First-principles data

When electrons in SrH2 (P63/mmc) is calculated with r²SCAN + SOC, the Seebeck coefficient at 300 K and a carrier concentration of 1e+18 cm⁻³ is -508 uV/K, the Seebeck coefficient at 300 K and a carrier concentration of 1e+19 cm⁻³ is -312 uV/K, the Seebeck coefficient at 300 K and a carrier concentration of 1e+20 cm⁻³ is -135 uV/K and the Seebeck coefficient at 300 K and a carrier concentration of 1e+21 cm⁻³ is -35 uV/K.
When ZnPdPt₂O₆ (Cmmm, no. 65) is calculated with r²SCAN, the energy above the hull (EAH) is 0.0 meV per atom, the energy of cohesion is 4.26 eV atom⁻¹, the ρ_calc is 9.80 g/cm3 and the DFT+SOC formation energy is -0.879 eV atom⁻¹.
We ran PBEsol + SOC on Hf2Ga (I4/mcm) and found that its electron–phonon coupling constant λ is 0.50, its relative contribution of the three lowest phonon branches to λ is 27 %, its superconducting critical temperature Tc is 0.92 K, its anisotropic Tc is 1.0 K, its superconducting transition temperature from the McMillan formula is 1.0 K and its critical temperature Tc estimated with the Allen–Dynes equation is 1.1 K. In experiments on it, the superconducting temperature is 0.21 K (C16 (Al2Cu type)).
When K₂SnCl₄·H₂O (Pnma, no. 62) is calculated with r²SCAN, the highest polar longitudinal optical phonon frequency is 3723 cm^-1.
When InGaAlSb₃ (Imm2, no. 44) is calculated with r²SCAN+rVV10, the root-mean-square displacement of In along one axis at 0 K is 0.043 Å, the root-mean-square displacement of Ga along one axis at 0 K is 0.046 Å, the root-mean-square displacement of Al along one axis at 0 K is 0.055 Å and the root-mean-square displacement of Sb along one axis at 0 K is 0.040 Å.
We ran r²SCAN+U and HSE06 on InCrO₃ (R-3, no. 148) and found that its εs is 11.3.
We ran r²SCAN+rVV10 on 4Ha-TaSe₂ and found that its F_vib including zero-point energy at 50 K is 30 meV per atom, its F_vib including zero-point energy at 100 K is 26 meV per atom, its F_vib including zero-point energy at 200 K is 7 meV per atom, its F_vib including zero-point energy at 298 K is -24 meV per atom, its F_vib including zero-point energy at 600 K is -160 meV per atom and its F_vib including zero-point energy at 1000 K is -399 meV per atom.
We ran HSE06 + SOC on electrons in La4O4Se3 (Amm2) and found that its Seebeck coefficient at 900 K and a carrier concentration of 1e+18 cm⁻³ is -646 uV/K, its Seebeck coefficient at 900 K and a carrier concentration of 1e+19 cm⁻³ is -449 uV/K, its Seebeck coefficient at 900 K and a carrier concentration of 1e+20 cm⁻³ is -259 uV/K and its Seebeck coefficient at 900 K and a carrier concentration of 1e+21 cm⁻³ is -93 uV/K.